Calculated properties

crystal; symmetry; system; theory; remark; volume change [%]
hexagonal C6N6O3; P63/m, no. 176; under 4 GPa; r²SCAN+D3(BJ); doubtful; -15.69
rhombohedral Sn3NO4F3; R3, no. 146; under 5 GPa; HSE06; doubtful: two programs disagree under PBEsol; -20.36
3R-MoS2; R3m; at 4 GPa; rev-vdW-DF2; -; -6.689
delafossite CoPtO2; -; under 15 GPa; r2SCAN; -; -5.055